First-principles data

At the r²SCAN level, GdHfAl₆ in I4mm shows a compression modulus of 92 GPa.
According to r2SCAN+rVV10, K₃AuPb₄ in Pmmn has a compression modulus of 17 GPa.